Calculated properties

When amorphous hafnium aluminum oxide (Al/(Hf+Al) = 0.31) is calculated with r²SCAN with HSE06's shift (remark: a learned potential made the glass), the computed optical band gap Eg from the Tauc plot is 5.648 eV and the optical constant n at 633 nm is 1.993.
When amorphous silicon zirconium barium oxide (Zr/(Si+Zr+Ba) = 0.17, Ba/(Si+Zr+Ba) = 0.14) is calculated with r²SCAN with HSE06's shift (remark: a learned potential made the glass), the computed optical band gap Eg from the Tauc plot is 6.002 eV and the optical constant n at 633 nm is 1.637.